{"formula": "amorphous In-Ga-Zn-O (In:Ga:Zn = 3:2:1)", "case": "In atom (bonded to 6 O and 1 H; to 6 O without the defect; 2.26 Å from the defect) at interstitial H (charge -1; as H on metal; nearest metals Ga at 1.6 Å, In at 2.3 Å, Zn at 2.7 Å, In at 2.8 Å and In at 3.3 Å)", "xc": "r2SCAN meta-GGA", "remark": "not checked against measurements; a learned potential made the glass; usually not the lowest form at this charge; without the cell's charged background, about 0.2 eV higher per unit of positive charge; with the core hole its sign may differ", "initial-state In 1s binding energy relative to the average for indium in the defect-free film [eV]": 0.32, "In 1s binding energy shift in the initial-state approximation, relative to the same atom without the defect [eV]": 0.14}
{"formula": "amorphous In-Ga-Zn-O (In:Ga:Zn = 1:3:2)", "case": "In atom (with a share of the trapped electrons; neighbours O at 2.13, 2.17 and 2.17 Å; nearest metal In at 2.90 Å; 3.88 Å from the defect) at interstitial H (charge -1; as a hydroxyl; nearest metals Zn at 2.6 Å, Zn at 2.7 Å, Ga at 2.7 Å, In at 2.8 Å and Ga at 2.9 Å)", "xc": "r2SCAN meta-GGA", "remark": "not checked against measurements; a learned potential made the glass; metals trap two of the electrons, and in HSE06 such forms are almost never as stable as charge +1; without the cell's charged background, about 0.2 eV higher per unit of positive charge; with the core hole its sign may differ", "initial-state In 1s binding energy relative to the average for indium in the defect-free film [eV]": 0.39, "In 1s binding energy shift in the initial-state approximation, relative to the same atom without the defect [eV]": 0.35}
{"formula": "amorphous In-Ga mixed oxide with a molar In-to-Ga ratio of 3:1", "case": "In atom (bonded to 5 O; 3.80 Å from the defect) at an O vacancy holding two H (charge 0; as two H on metals; the missing O was bonded to 4 In; nearest metals In at 2.2 Å, In at 2.2 Å, In at 2.2 Å, In at 2.4 Å and In at 3.7 Å)", "xc": "r2SCAN meta-GGA", "remark": "not checked against measurements; a learned potential made the glass; with the core hole its sign may differ", "initial-state In 1s binding energy relative to the average for indium in the defect-free film [eV]": -0.30, "In 1s binding energy shift in the initial-state approximation, relative to the same atom without the defect [eV]": 0.04}
{"formula": "amorphous In-Zn mixed oxide with a molar In-to-Zn ratio of 5:1", "case": "In atom (neighbours O at 2.11, 2.11, 2.17 and 2.22 Å; H at 1.77 Å; nearest metal Zn at 3.18 Å; 1.77 Å from the defect) at an O vacancy holding one H (charge -1; as H on metal; the missing O was bonded to 3 In; nearest metals In at 1.9 Å, In at 2.0 Å, In at 3.4 Å, In at 3.5 Å and Zn at 3.5 Å)", "xc": "r2SCAN meta-GGA", "remark": "not checked against measurements; a learned potential made the glass; it may ionize in a larger cell; metals trap two of the electrons, and in HSE06 such forms are almost never as stable as charge +1; without the cell's charged background, about 0.2 eV higher per unit of positive charge; with the core hole its sign may differ", "initial-state In 1s binding energy relative to the average for indium in the defect-free film [eV]": 0.34, "In 1s binding energy shift in the initial-state approximation, relative to the same atom without the defect [eV]": 0.25}
{"formula": "amorphous In-Ga mixed oxide with a molar In-to-Ga ratio of 1:1", "case": "In atom (bonded to 4 O; to 5 O without the defect; 2.69 Å from the defect) at an O vacancy holding two H (charge +2; as one H on metal and a hydroxyl; the missing O was bonded to 3 In and 1 Ga; nearest metals In at 2.0 Å, In at 2.2 Å, Ga at 2.4 Å, In at 2.8 Å and In at 3.8 Å)", "xc": "r2SCAN meta-GGA", "remark": "not checked against measurements; a learned potential made the glass; without the cell's charged background, about 0.2 eV higher per unit of positive charge; with the core hole its sign may differ", "initial-state In 1s binding energy relative to the average for indium in the defect-free film [eV]": 0.51, "In 1s binding energy shift in the initial-state approximation, relative to the same atom without the defect [eV]": 0.33}
{"formula": "amorphous In-Zn mixed oxide with a molar In-to-Zn ratio of 1:2", "case": "In atom (bonded to 5 O; 2.32 Å from the defect) at an O vacancy (charge +2; the missing O was bonded to 2 In and 1 Zn; nearest metals In at 2.1 Å, Zn at 2.2 Å, In at 2.3 Å, Zn at 2.6 Å and Zn at 3.2 Å)", "xc": "r2SCAN meta-GGA", "remark": "not checked against measurements; a learned potential made the glass; without the cell's charged background, about 0.2 eV higher per unit of positive charge; with the core hole its sign may differ", "initial-state In 1s binding energy relative to the average for indium in the defect-free film [eV]": 0.05, "In 1s binding energy shift in the initial-state approximation, relative to the same atom without the defect [eV]": 0.43}
{"formula": "glassy InGaZnO4", "case": "In atom (bonded to 4 O; to 6 O without the defect; 2.84 Å from the defect) at interstitial H (charge +1; as a hydroxyl; nearest metals Ga at 2.5 Å, Ga at 2.5 Å, In at 2.8 Å, In at 2.8 Å and Ga at 3.2 Å)", "xc": "r2SCAN meta-GGA", "remark": "not checked against measurements; a learned potential made the glass; includes a lasting rearrangement of the glass; without the cell's charged background, about 0.2 eV higher per unit of positive charge; with the core hole its sign may differ", "initial-state In 1s binding energy relative to the average for indium in the defect-free film [eV]": 0.54, "In 1s binding energy shift in the initial-state approximation, relative to the same atom without the defect [eV]": 0.37}
{"formula": "amorphous In-Ga-Zn-O (In:Ga:Zn = 2:1:1)", "case": "In atom (with a share of the trapped electrons; neighbours O at 2.15, 2.22, 2.30, 2.41 and 2.50 Å; nearest metal Ga at 2.80 Å; 1.76 Å from the defect) at an O vacancy holding one H (charge -1; as H on metal; the missing O was bonded to 1 In, 1 Ga and 1 Zn; nearest metals Ga at 1.5 Å, In at 1.8 Å, Zn at 2.1 Å, In at 3.6 Å and In at 3.6 Å)", "xc": "r2SCAN meta-GGA", "remark": "not checked against measurements; a learned potential made the glass; it may ionize in a larger cell; metals trap two of the electrons, and in HSE06 such forms are almost never as stable as charge +1; without the cell's charged background, about 0.2 eV higher per unit of positive charge; with the core hole its sign may differ", "initial-state In 1s binding energy relative to the average for indium in the defect-free film [eV]": -0.14, "In 1s binding energy shift in the initial-state approximation, relative to the same atom without the defect [eV]": 0.37}
{"formula": "amorphous In-Ga-Zn oxide (In:Ga:Zn = 10:1:1)", "case": "In atom (bonded to 4 O; to 5 O without the defect; 2.14 Å from the defect) at an O vacancy (charge +2; the missing O was bonded to 4 In; nearest metals In at 2.1 Å, In at 2.4 Å, In at 2.4 Å, In at 2.7 Å and In at 3.6 Å)", "xc": "r2SCAN meta-GGA", "remark": "not checked against measurements; a learned potential made the glass; without the cell's charged background, about 0.2 eV higher per unit of positive charge; with the core hole its sign may differ", "initial-state In 1s binding energy relative to the average for indium in the defect-free film [eV]": 0.81, "In 1s binding energy shift in the initial-state approximation, relative to the same atom without the defect [eV]": 0.57}
{"formula": "amorphous In-Ga-Zn-O (In:Ga:Zn = 3:1:1)", "case": "In atom (bonded to 5 O; 2.91 Å from the defect) at an O vacancy holding one H (charge -1; as H on metal; the missing O was bonded to 2 In, 1 Ga and 1 Zn; nearest metals Zn at 2.0 Å, Ga at 2.1 Å, In at 2.3 Å, In at 2.5 Å and In at 3.2 Å)", "xc": "r2SCAN meta-GGA", "remark": "not checked against measurements; a learned potential made the glass; it may ionize in a larger cell; metals trap two of the electrons, and in HSE06 such forms are almost never as stable as charge +1; without the cell's charged background, about 0.2 eV higher per unit of positive charge; with the core hole its sign may differ", "initial-state In 1s binding energy relative to the average for indium in the defect-free film [eV]": -0.11, "In 1s binding energy shift in the initial-state approximation, relative to the same atom without the defect [eV]": -0.06}
{"formula": "amorphous In-Zn mixed oxide with a molar In-to-Zn ratio of 2:1", "case": "In atom (neighbours O at 2.09, 2.16, 2.19, 2.23 and 2.32 Å; H at 1.87 Å; nearest metal In at 3.00 Å; 1.87 Å from the defect) at interstitial H (charge -1; as H on metal; nearest metals In at 1.9 Å, In at 1.9 Å, In at 2.5 Å, In at 3.1 Å and In at 3.4 Å)", "xc": "r2SCAN meta-GGA", "remark": "not checked against measurements; a learned potential made the glass; the structure isn't a minimum in HSE06; usually not the lowest form at this charge; includes a lasting rearrangement of the glass; without the cell's charged background, about 0.2 eV higher per unit of positive charge; with the core hole its sign may differ", "initial-state In 1s binding energy relative to the average for indium in the defect-free film [eV]": 0.07, "In 1s binding energy shift in the initial-state approximation, relative to the same atom without the defect [eV]": -0.04}
{"formula": "amorphous In-Ga mixed oxide with a molar In-to-Ga ratio of 2:1", "case": "In atom (bonded to 6 O; 3.32 Å from the defect) at interstitial H (charge -1; as a hydroxyl; nearest metals In at 2.5 Å, Ga at 2.6 Å, In at 2.6 Å, In at 2.7 Å and In at 3.3 Å)", "xc": "r2SCAN meta-GGA", "remark": "not checked against measurements; a learned potential made the glass; metals trap two of the electrons, and in HSE06 such forms are almost never as stable as charge +1; without the cell's charged background, about 0.2 eV higher per unit of positive charge; with the core hole its sign may differ", "initial-state In 1s binding energy relative to the average for indium in the defect-free film [eV]": -0.02, "In 1s binding energy shift in the initial-state approximation, relative to the same atom without the defect [eV]": -0.03}
{"formula": "amorphous In-Zn mixed oxide with a molar In-to-Zn ratio of 1:3", "case": "In atom (with a share of the trapped electrons; neighbours O at 2.13, 2.20, 2.22 and 2.29 Å; nearest metal In at 2.85 Å; 2.49 Å from the defect) at interstitial H (charge -1; as a hydroxyl; nearest metals Zn at 2.5 Å, In at 2.5 Å, Zn at 2.6 Å, In at 2.7 Å and Zn at 2.7 Å)", "xc": "r2SCAN meta-GGA", "remark": "not checked against measurements; a learned potential made the glass; it may ionize in a larger cell; metals trap two of the electrons, and in HSE06 such forms are almost never as stable as charge +1; without the cell's charged background, about 0.2 eV higher per unit of positive charge; with the core hole its sign may differ", "initial-state In 1s binding energy relative to the average for indium in the defect-free film [eV]": 0.23, "In 1s binding energy shift in the initial-state approximation, relative to the same atom without the defect [eV]": 0.25}
{"formula": "glassy In2O3", "case": "In atom (bonded to 5 O; 3.08 Å from the defect) at interstitial H (charge -1; as H on metal; nearest metals In at 1.8 Å, In at 2.0 Å, In at 2.9 Å, In at 3.1 Å and In at 3.1 Å)", "xc": "r2SCAN meta-GGA", "remark": "not checked against measurements; a learned potential made the glass; usually not the lowest form at this charge; includes a lasting rearrangement of the glass; without the cell's charged background, about 0.2 eV higher per unit of positive charge; with the core hole its sign may differ", "initial-state In 1s binding energy relative to the average for indium in the defect-free film [eV]": 0.05, "In 1s binding energy shift in the initial-state approximation, relative to the same atom without the defect [eV]": 0.18}
{"formula": "amorphous In-Ga-Zn-O (In:Ga:Zn = 5:1:6)", "case": "In atom (bonded to 5 O; 3.56 Å from the defect) at an O vacancy with one H 2.0 Å away (charge -1; as H on metal; the missing O was bonded to 1 In, 1 Ga and 1 Zn; the metals nearest to the vacant site are Zn at 1.6 Å, Ga at 1.7 Å, In at 2.3 Å, Zn at 3.4 Å and In at 3.4 Å)", "xc": "r2SCAN meta-GGA", "remark": "not checked against measurements; a learned potential made the glass; it may ionize in a larger cell; metals trap two of the electrons, and in HSE06 such forms are almost never as stable as charge +1; without the cell's charged background, about 0.2 eV higher per unit of positive charge; with the core hole its sign may differ", "initial-state In 1s binding energy relative to the average for indium in the defect-free film [eV]": 0.26, "In 1s binding energy shift in the initial-state approximation, relative to the same atom without the defect [eV]": -0.09}
{"formula": "amorphous In-Ga mixed oxide with a molar In-to-Ga ratio of 1:2", "case": "In atom (bonded to 6 O; 3.89 Å from the defect) at an O vacancy (charge 0; the missing O was bonded to 2 In and 1 Ga; nearest metals In at 1.6 Å, Ga at 1.8 Å, In at 2.7 Å, Ga at 3.0 Å and Ga at 3.3 Å)", "xc": "r2SCAN meta-GGA", "remark": "not checked against measurements; a learned potential made the glass; with the core hole its sign may differ", "initial-state In 1s binding energy relative to the average for indium in the defect-free film [eV]": -0.34, "In 1s binding energy shift in the initial-state approximation, relative to the same atom without the defect [eV]": 0.02}